First-principles data

unpassivated, adsorbate-free Ge(001) surface, 2×1, reaction GeH3C4H9(g) → GeH2C4H9* + H* (dissociative adsorption) at neighbouring atoms of two dimers in one row (bare Ge and bare Ge), 2.56 nm² cell | rev-vdW-DF2//r2SCAN+rVV10 (remark: not checked against measurements) | adsorption energy of the reactant before it reacts (negative values mean binding) -0.59 eV